According to optB88-vdW//rev-vdW-DF2, CH3CH2CH2* dissociation to CH3CHCH2* + H* at the (111) surface of nickel (remark: the same calculation in rev-vdW-DF2 missed its lab check) has a transition-state energy relative to the adsorbed reactant of 0.22 eV. At the rev-vdW-DF2 level, CH3CH(CH2)CH3 ligand loss from Al(CH3CH(CH2)CH3)F2* to give AlF2* and CH3CH(CH2)CH3* on aluminum-terminated γ-TiAl(110) (remark: this method missed its lab check; the top lies below the separated reactants or products) shows a transition-state energy relative to the adsorbed reactant of 0.57 eV and a transition-state energy relative to the gas-phase reactant of -1.47 eV. According to r²SCAN+rVV10//rev-vdW-DF2, the reaction P2* → 2 P* on Si-terminated C54-TiSi2(111) (remark: the same calculation in rev-vdW-DF2 missed its lab check) has a transition-state energy relative to the adsorbed reactant of 0.37 eV. According to r²SCAN+rVV10//rev-vdW-DF2, the elementary step *RhI → *Rh + *I on Rh(111) (remark: the same calculation in rev-vdW-DF2 missed its lab check; the slab's lower magnetic state isn't used) has a transition-state energy relative to the adsorbed reactant of 0.17 eV. At the r²SCAN+rVV10//rev-vdW-DF2 level, the reaction Ti(CH3CH(CH3)O)2(NH)* → Ti(CH3CH(CH3)O)2* + NH* on N/Ti-terminated TiN(100) (remark: the same calculation in rev-vdW-DF2 missed its lab check) shows a transition-state energy relative to the adsorbed reactant of 2.37 eV. According to r²SCAN+rVV10//rev-vdW-DF2, cyclo[C(CH)CHCHCHCH]* → cyclo[C(C)CHCHCHCH]* + H* on Ru(0001) (remark: the same calculation in rev-vdW-DF2 missed its lab check) has a transition-state energy relative to the adsorbed reactant of 0.36 eV. At the r²SCAN+rVV10//rev-vdW-DF2 level, the dissociation of adsorbed CH2 into adsorbed CH and H on the Ni/Si-terminated NiSi(111) surface (remark: the same calculation in rev-vdW-DF2 missed its lab check) shows a transition-state energy relative to the adsorbed reactant of 1.37 eV. According to rev-vdW-DF2, CH3Br* dissociation to CH3* + Br* at the (321) surface of molybdenum (remark: this method missed its lab check) has a transition-state energy relative to the adsorbed reactant of 0.11 eV and a transition-state energy relative to the gas-phase reactant of -0.93 eV. At the r²SCAN+rVV10//rev-vdW-DF2 level, SiHCH3* → SiCH3* + H* on the Si-terminated NbSi2(10-12) surface (remark: the same calculation in rev-vdW-DF2 missed its lab check) shows a transition-state energy relative to the adsorbed reactant of 0.03 eV. At the optB88-vdW//rev-vdW-DF2 level, the reaction SiH2Br2* → SiHBr2* + H* on Si-terminated TaSi2(10-12) (remark: the same calculation in rev-vdW-DF2 missed its lab check; it probably has a faster way to split) shows a transition-state energy relative to the adsorbed reactant of 0.03 eV and a transition-state energy relative to the gas-phase reactant of -0.80 eV. According to rev-vdW-DF2, the reaction SiClF3* → SiClF2* + F* on Si-terminated MnP-type RhSi(011) (axes b < a < c) (remark: this method missed its lab check) has a transition-state energy relative to the adsorbed reactant of 0.73 eV and a transition-state energy relative to the gas-phase reactant of 0.42 eV. According to optB88-vdW//rev-vdW-DF2, the reaction SiH2Br* → SiH2* + Br* on Si-terminated TiSi(210) (axes b < c < a) (remark: the same calculation in rev-vdW-DF2 missed its lab check) has a transition-state energy relative to the adsorbed reactant of 0.03 eV. According to RPBE//rev-vdW-DF2, Cl transfer from adsorbed Al(N(CH3)2)3Cl to the Al-terminated θ-CuAl2(001) surface (leaving adsorbed Al(N(CH3)2)3) has a transition-state energy relative to the adsorbed reactant of 0.64 eV. According to r²SCAN+rVV10//rev-vdW-DF2, the splitting of surface-bound SiI2N(C(CH3)(NCH3))(CH3) into surface-bound SiIN(C(CH3)(NCH3))(CH3) and one I adatom on the CoSi2(111) slab terminated by silicon (remark: the same calculation in rev-vdW-DF2 missed its lab check) has a transition-state energy relative to the adsorbed reactant of 0.15 eV. According to RPBE//rev-vdW-DF2, the reaction Ru(C6H6)* → Ru* + C6H6* on Al-terminated RuAl(100) (remark: only an estimate, as no saddle converged) has a transition-state energy relative to the adsorbed reactant of 2.17 eV. According to r²SCAN+rVV10//rev-vdW-DF2, CHNC(ads) → CH(ads) + CN(ads) on Ir(111) (remark: the same calculation in rev-vdW-DF2 missed its lab check) has a transition-state energy relative to the adsorbed reactant of 0.71 eV.